DFT results

Q: What does r²SCAN+rVV10 give for ZnSe(111)A/CdBr2(0001) [4H polytype]?
A: The work of separation is 0.280 J/m², the shortest distance across is 3.13 Å and the interface dipole is 0.465 eV.

Q: What does r²SCAN+rVV10 give for NiAl(110)/cubic La2O3(110) (remark: this method failed a lab check: work of separation)?
A: The work of separation is 1.47 J/m².

Task: estimate the r²SCAN+rVV10 result for Pnma PbBi2S4(001) on I-42d CuInSe2(110).
Answer: work of separation 0.460 J/m², shortest distance across 2.30 Å and interface dipole -0.0627 eV

Task: estimate the r²SCAN+rVV10 result for W(110) on HfO2(001) (baddeleyite structure) (remark: this method failed a lab check: a work of adhesion's change between two substrates).
Answer: work of separation 2.19 J/m², work of adhesion (at most twice the metal's surface energy) 2.19 J/m² and contact angle 116 degrees